Simulation summary

Formula	Symmetry	Method	Result
Fe2SeS3	Pm	DD-r2SCANH with spin-orbit coupling	energy by which the lowest direct gap exceeds the band gap with the DD-r2SCANH functional 0.46 eV
YFe2N2	P-3m1	DFT (r2SCAN)	maximum magnetic moment on an individual atom 3.11 Bohr magnetons; J<sub>s</sub> 1.37 T; Fermi-level spin polarization magnitude 100 %; energy change from FM to the most stable non-FM ordering 50 meV per magnetic atom